Computed values

Q: What does GGA-PBEsol give for K<sub>2</sub>RbAg<sub>3</sub>O<sub>6</sub> in #10?
A: The hole effective mass (harmonic mean over directions) is 1.607 m_0, the Hill shear modulus is 21.77 GPa, the Young's modulus E in the Hill approximation is 57.04 GPa, the maximum zone-centre vibrational frequency of the computational cell is 574.1 1/cm, the energy relative to the composition-weighted average of RbAgO<sub>2</sub> and KAgO<sub>2</sub> in their Pmmm forms is 2.127 meV per atom and the ν (Hill average) is 0.310.

Q: What does r²SCAN give for Pb<sub>2</sub>Cl<sub>5</sub>F in #107?
A: The hole effective mass (harmonic mean over directions) is 1.268 m_0.

Task: estimate the r²SCAN result for Zn<sub>2</sub>GeSi<sub>2</sub>O<sub>8</sub> in #12 (remark: doubtful).
Answer: hole effective mass (harmonic mean over directions) 2.543 m_0

Task: estimate the r²SCAN result for Mg2Zn2SiGeO8 in Cm (remark: doubtful).
Answer: hole effective mass (harmonic mean over directions) 3.372 m_0

Task: estimate the TM result for Rb<sub>2</sub>GeBr<sub>2</sub>I<sub>2</sub> in #139.
Answer: hole effective mass (harmonic mean over directions) 0.199 m_0

Q: What does LDA give for RbSc<sub>5</sub>Te<sub>4</sub>Se<sub>4</sub> in #8?
A: The hole effective mass (harmonic mean over directions) is 0.260 m_0.

Q: What does r2SCAN+D3(BJ) give for InSbSe in #6?
A: The hole effective mass (harmonic mean over directions) is 0.853 m_0.

Q: What does r²SCAN give for Na3GaI4 in I4/mmm?
A: The hole effective mass (harmonic mean over directions) is 0.342 m_0.

Task: estimate the r²SCAN result for BeMg<sub>2</sub>SeS<sub>2</sub> in #8.
Answer: hole effective mass (harmonic mean over directions) 0.690 m_0

Q: What does r²SCAN give for Zn2GeSe4 in I-42d?
A: The hole effective mass (harmonic mean over directions) is 1.628 m_0.

Task: estimate the r²SCAN result for Tl<sub>2</sub>HgSe<sub>2</sub> in #55.
Answer: hole effective mass (harmonic mean over directions) 1.539 m_0

Q: What does r2SCAN+D4 give for NaBeP in #129?
A: The hole effective mass (harmonic mean over directions) is 0.386 m_0.

Q: What does HLE17 give for CuAgHgSiS<sub>4</sub> in #82 (remark: doubtful)?
A: The hole effective mass (harmonic mean over directions) is 1.285 m_0.

Task: estimate the HSE06+D3(BJ) result for a 2D form of HfTiSnS6 in R3 (2 ML).
Answer: hole effective mass (harmonic mean over directions) 0.320 m_0

Q: What does MS1 give for HfZrPdS<sub>6</sub> in #1?
A: The hole effective mass (harmonic mean over directions) is 1.345 m_0.

Task: estimate the GGA-PBEsol result for HgN<sub>2</sub> in #12.
Answer: hole effective mass (harmonic mean over directions) 0.498 m_0

Task: estimate the PBEsol+U result for TiRuO<sub>3</sub> in #11 (remark: doubtful).
Answer: hole effective mass (harmonic mean over directions) 6.551 m_0

Q: What does revTPSS give for Ca<sub>2</sub>ScSbO<sub>6</sub> in #225 (remark: doubtful)?
A: The hole effective mass (harmonic mean over directions) is 1.142 m_0.

Q: What does SG4 give for Rb<sub>2</sub>TeSe<sub>2</sub> in #36?
A: The hole effective mass (harmonic mean over directions) is 0.474 m_0, the Hill shear modulus is 11.52 GPa, the Young's modulus E in the Hill approximation is 28.26 GPa, the ν (Hill average) is 0.227, the polycrystalline longitudinal sound velocity is 2.682 km/s and the polycrystalline transverse sound velocity is 1.594 km/s.

Q: What does GGA-PBEsol give for Zn<sub>3</sub>As<sub>2</sub>O<sub>8</sub> in #2?
A: The hole effective mass (harmonic mean over directions) is 1.682 m_0, the median optical transition energy is 8.709 eV, the Hill shear modulus is 31.42 GPa, the Young's modulus E in the Hill approximation is 82.65 GPa, the maximum zone-centre vibrational frequency of the computational cell is 828.2 1/cm and the ν (Hill average) is 0.315.

Q: What does GGA-PBEsol give for ScWN<sub>3</sub> in #11 (remark: doubtful)?
A: The hole effective mass (harmonic mean over directions) is 2.067 m_0.

Task: estimate the PBEsol+D3(BJ) result for gold(III) phosphate (AuPO<sub>4</sub>) in #15 (remark: doubtful).
Answer: hole effective mass (harmonic mean over directions) 2.350 m_0

Q: What does r2SCAN+rVV10 give for Rb<sub>2</sub>NiSb<sub>2</sub> in #63 (remark: doubtful)?
A: The hole effective mass (harmonic mean over directions) is 3.735 m_0.

Task: estimate the HSE06+D3(BJ) result for Sb2Te3Se2 in Cm.
Answer: hole effective mass (harmonic mean over directions) 0.672 m_0

Task: estimate the r²SCAN result for Cs2ThI6 in Fm-3m (remark: doubtful).
Answer: hole effective mass (harmonic mean over directions) 1.079 m_0

Task: estimate the GGA-PBEsol result for Na<sub>2</sub>AgCl<sub>3</sub> in #71 (remark: doubtful).
Answer: hole effective mass (harmonic mean over directions) 1.389 m_0

Task: estimate the PBEsol+D3(BJ) result for Cd3ZnS3Te in R3m.
Answer: hole effective mass (harmonic mean over directions) 0.261 m_0

Task: estimate the MS1 result for MoSSe in #160.
Answer: hole effective mass (harmonic mean over directions) 0.992 m_0

Task: estimate the GGA-PBEsol result for SrSbO<sub>2</sub>Cl in #63 (remark: doubtful).
Answer: hole effective mass (harmonic mean over directions) 2.475 m_0

Task: estimate the MS-PBEl result for cadmium metaniobate (CdNb<sub>2</sub>O<sub>6</sub>) in #12 (remark: doubtful).
Answer: hole effective mass (harmonic mean over directions) 1.309 m_0

Q: What does GGA-PBEsol give for Cs2ThI2Br4 in I4/mmm (remark: doubtful)?
A: The hole effective mass (harmonic mean over directions) is 1.151 m_0.

Q: What does rVV10 give for a nanosheet of ordered W<sub>0.4</sub>Mo<sub>0.6</sub>S<sub>0.4</sub>Se<sub>1.6</sub> in #8 (1-layer slab)?
A: The hole effective mass (harmonic mean over directions) is 0.574 m_0.